Simulation summary

r²SCAN with HSE06's shift gives amorphous Al50Si28P12B10 oxide (remark: a learned potential made the glass) a calculated E_Tauc of 6.64 eV and a RI at 633 nm of 1.528.

r²SCAN with HSE06's shift predicts that amorphous Si50K29Na21 oxide (remark: a learned potential made the glass) has a calculated E_Tauc of 5.38 eV and a RI at 633 nm of 1.491.

r²SCAN with HSE06's shift gives amorphous Hf68Lu22Al10 oxide (remark: a learned potential made the glass) a calculated E_Tauc of 5.54 eV and a RI at 633 nm of 2.053.

r²SCAN with HSE06's shift gives amorphous Si0.74B0.26Ox (remark: a learned potential made the glass) a calculated E_Tauc of 8.02 eV and a RI at 633 nm of 1.467.

r²SCAN with HSE06's shift predicts that amorphous Si0.83Na0.17Ox (remark: a learned potential made the glass) has a calculated E_Tauc of 6.96 eV and a RI at 633 nm of 1.477.

r²SCAN with HSE06's shift predicts that amorphous hafnium magnesium aluminum oxynitride (Hf0.5Mg0.26Al0.24O0.648N0.648) (remark: a learned potential made the glass) has a calculated E_Tauc of 3.43 eV and a RI at 633 nm of 2.237.

r²SCAN with HSE06's shift gives amorphous hafnium titanium oxide (Ti/(Hf+Ti) = 0.06) (remark: a learned potential made the glass) a calculated E_Tauc of 4.64 eV and a RI at 633 nm of 2.104.

r²SCAN with HSE06's shift gives amorphous aluminum silicon oxynitride (Al0.5Si0.5O1.524N0.151) (remark: a learned potential made the glass) a calculated E_Tauc of 5.95 eV and a RI at 633 nm of 1.631.

r²SCAN with HSE06's shift gives amorphous Ta50Ti42Zr8 oxide (remark: a learned potential made the glass) a calculated E_Tauc of 4.25 eV and a RI at 633 nm of 2.219.

r²SCAN with HSE06's shift gives amorphous Ge0.5S0.31As0.19 (remark: a learned potential made the glass; this method failed a lab check: Tauc gap, between like materials) a calculated E_Tauc of 0.657 eV.

r²SCAN with HSE06's shift gives amorphous Sb0.45Te0.3Si0.2Se0.05 (remark: a learned potential made the glass; this method failed a lab check: Tauc gap, between like materials) a calculated E_Tauc of 0.440 eV.

r²SCAN with HSE06's shift predicts that amorphous silicon boron oxynitride (Si0.69B0.31O0.601N0.83) (remark: a learned potential made the glass) has a calculated E_Tauc of 4.66 eV and a RI at 633 nm of 1.779.

r²SCAN with HSE06's shift predicts that amorphous Sb50Se45S5 (remark: a learned potential made the glass; this method failed a lab check: Tauc gap, between like materials) has a calculated E_Tauc of 0.867 eV.

r²SCAN with HSE06's shift predicts that amorphous S0.48Sb0.4Te0.12 (remark: a learned potential made the glass; this method failed a lab check: Tauc gap, between like materials) has a calculated E_Tauc of 1.35 eV.

r²SCAN with HSE06's shift gives amorphous Ti0.71Pb0.2Nb0.09Ox (remark: a learned potential made the glass) a calculated E_Tauc of 3.77 eV and a RI at 633 nm of 2.401.

r²SCAN with HSE06's shift gives amorphous Ge0.3Ga0.25Zn0.25W0.2Ox (remark: a learned potential made the glass) a calculated E_Tauc of 4.24 eV and a RI at 633 nm of 1.845.

r²SCAN with HSE06's shift gives amorphous Ge0.49Te0.27Se0.24 (remark: a learned potential made the glass; this method failed a lab check: Tauc gap, between like materials) a calculated E_Tauc of 0.459 eV.

r²SCAN with HSE06's shift gives amorphous In30Si30W20Zn20 oxide (remark: a learned potential made the glass) a calculated E_Tauc of 4.12 eV and a RI at 633 nm of 1.848.

r²SCAN with HSE06's shift gives amorphous Si88Al7B5 oxynitride with 63% N (remark: a learned potential made the glass) a calculated E_Tauc of 4.69 eV and a RI at 633 nm of 1.853.

r²SCAN with HSE06's shift predicts that amorphous boron silicon aluminum oxynitride (B0.38Si0.32Al0.3O1.107N0.369) (remark: a learned potential made the glass) has a calculated E_Tauc of 6.00 eV and a RI at 633 nm of 1.647.

r²SCAN with HSE06's shift predicts that amorphous Zr0.55Nb0.45Ox (remark: a learned potential made the glass) has a calculated E_Tauc of 4.34 eV and a RI at 633 nm of 2.210.

r²SCAN with HSE06's shift predicts that amorphous La57Nb43 oxide (remark: a learned potential made the glass) has a calculated E_Tauc of 4.72 eV and a RI at 633 nm of 2.093.

r²SCAN with HSE06's shift gives amorphous Zr0.5Bi0.25Ti0.25Ox (remark: a learned potential made the glass) a calculated E_Tauc of 3.84 eV and a RI at 633 nm of 2.329.

r²SCAN with HSE06's shift predicts that amorphous Nb0.69Ti0.31Ox (remark: a learned potential made the glass) has a calculated E_Tauc of 4.12 eV and a RI at 633 nm of 2.241.

r²SCAN with HSE06's shift predicts that amorphous Zr58Hf31Ti11 oxide (remark: a learned potential made the glass) has a calculated E_Tauc of 4.45 eV and a RI at 633 nm of 2.185.

r²SCAN with HSE06's shift predicts that amorphous Te0.5Si0.32S0.18 (remark: a learned potential made the glass; this method failed a lab check: Tauc gap, between like materials) has a calculated E_Tauc of 1.24 eV.

r²SCAN with HSE06's shift predicts that amorphous Si61Al39 oxynitride with 40% N (remark: a learned potential made the glass) has a calculated E_Tauc of 5.30 eV and a RI at 633 nm of 1.762.

r²SCAN with HSE06's shift predicts that amorphous Si0.58Mg0.27B0.15Ox (remark: a learned potential made the glass) has a calculated E_Tauc of 6.71 eV and a RI at 633 nm of 1.527.

r²SCAN with HSE06's shift predicts that amorphous aluminum silicon oxynitride (Al0.5Si0.5O0.734N0.677) (remark: a learned potential made the glass) has a calculated E_Tauc of 5.13 eV and a RI at 633 nm of 1.821.

r²SCAN with HSE06's shift predicts that amorphous silicon zirconium calcium oxynitride (Si0.72Zr0.22Ca0.06O0.48N0.974) (remark: a learned potential made the glass) has a calculated E_Tauc of 3.61 eV and a RI at 633 nm of 2.076.

r²SCAN with HSE06's shift predicts that amorphous S0.39Ge0.25Sb0.2Te0.16 (remark: a learned potential made the glass; this method failed a lab check: Tauc gap, between like materials) has a calculated E_Tauc of 0.821 eV.

r²SCAN with HSE06's shift gives amorphous aluminum silicon oxynitride (Al0.5Si0.5O1.476N0.182) (remark: a learned potential made the glass) a calculated E_Tauc of 5.91 eV and a RI at 633 nm of 1.638.